According to harmonic transition-state theory on rev-vdW-DF2, the dissociation of adsorbed H$_2$ into 2 H adatoms on Ir(211) with CH$_2$CHCH$_2$ preadsorbed at 1.8 nm⁻² (1.09 nm² cell) (remark: this method missed its lab check on clean surfaces' barriers; the saddle is mainly another motion than the bond's breaking) has a log10 of the reverse reaction rate per site in s⁻¹ at unit coverages and 300 °C of -0.2 and a log10 of the probability of reaction per impinging gas molecule at 300 °C, provided the layer does not block it of -2.1.
At the harmonic transition-state theory on RPBE//rev-vdW-DF2 level, the reaction Rh(cod)(Cp)* + O* → Rh(cyclo[CH2CH2CHCHCH2CHCHCH])(Cp)* + OH* on Rh(100) (cod: 1,5-cyclooctadiene) (remark: an adsorbate's ring lies on the surface, and has nearly left its metal; a lower path, on which other bonds change too, may exist) shows a log10 of the reverse reaction rate per site in s⁻¹ at unit coverages and 300 °C of -5.1.